| Crystal | Symmetry | Case | Theory | Result |
|---|---|---|---|---|
| ordered Sc0.125Al0.875N | Cm, no. 8 | Cr-for-Sc substitution, ordered alloy | r2SCAN | closest chromium–nitrogen distance, charge state +3 1.76 Å; Cr off-site displacement, q = +3 0.04 Å |
| Al3YN4 | Cm, no. 8 | Cr-for-Y substitution, ordered alloy | r2SCAN | closest chromium–nitrogen distance, charge state +3 1.73 Å; Cr off-site displacement, q = +3 0.04 Å; closest chromium–nitrogen distance, charge state +2 1.78 Å; Cr off-site displacement, q = +2 0.03 Å; closest chromium–nitrogen distance, charge state 0 1.92 Å; Cr off-site displacement, q = 0 0.03 Å |
| ordered In0.125Al0.875N | Cm, no. 8 | interstitial Cr atom, ordered alloy | DD-RSH-CAM | closest chromium–nitrogen distance, charge state +3 1.99 Å; closest chromium–nitrogen distance, charge state +2 2.09 Å; closest chromium–nitrogen distance, charge state +1 1.99 Å |
| α-trisilicon tetranitride | - | Cr-for-Si substitution, 6c site, 4-fold coordinated by nitrogen, average site–N distance 1.74 Å | HSE06 | closest chromium–nitrogen distance, charge state +1 1.77 Å; Cr off-site displacement, q = +1 0.07 Å; closest chromium–nitrogen distance, charge state 0 1.79 Å; Cr off-site displacement, q = 0 0.17 Å; closest chromium–nitrogen distance, charge state -1 1.86 Å; Cr off-site displacement, q = -1 0.22 Å |
| tritantalum pentanitride | Cmcm, no. 63 | Cr-for-Ta substitution, 8f site, 6-fold N coordination, ⟨d⟩ = 2.09 Å | r2SCAN | closest chromium–nitrogen distance, charge state +1 1.66 Å; Cr off-site displacement, q = +1 0.19 Å; closest chromium–nitrogen distance, charge state -2 2.01 Å; Cr off-site displacement, q = -2 0.08 Å |
| wurtzite indium(III) nitride | - | Cr-for-In substitution | HSE06 | closest chromium–nitrogen distance, charge state +2 1.81 Å; Cr off-site displacement, q = +2 0.01 Å; closest chromium–nitrogen distance, charge state +1 1.90 Å; Cr off-site displacement, q = +1 0.01 Å |